Calculated properties

Calculations on an interstitial N atom in monoclinic HfO2 [P21/c, monoclinic] (charge +1, C1 symmetry) with PBEsol at r2SCAN's lattice yield a minimum N-O bond distance at the defect site of 1.451 Å.
Calculations on thermal ALD of Ir on Ir(111) using sequential pulses of Ir(acac)3, HI and H2 (doses: 10 Pa for 2 s then 100 Pa for 10 s then 100 Pa for 10 s, with 5 s purges, acac: acetylacetonate) with a mean-field microkinetic model on optB88-vdW//rev-vdW-DF2 (worse than guessing on published processes) (remark: this model missed its lab check; the model has no sink for the precursor's carbon, so any that stays limits growth; self-limited growth, with solid C favoured) yield a net Ir GPC at 200 °C of 0.20 atoms/nm², a net Ir GPC at 300 °C of 0.52 atoms/nm² and a net Ir GPC at 400 °C of 0.32 atoms/nm².